First-principles data

Q: What does PBEsol give for a cubic strontium difluoride(111) slab (space group Fm-3m, cubic) (13.5 Å thin film)?
A: The E$_{vac}$ − E$_{VBM}$ is 7.70 eV.
In the lab, SrF2 (Fm-3m) shows an ionisation energy of 10.96 eV (printed as work function, counted from valence band top).

Task: estimate the optB86b-vdW result for Ti3CrN4 (space group Pm-3m) (remark: doubtful: it includes the strain energy of another functional's geometry).
Answer: ΔH$_f$ -1.63 eV atom⁻¹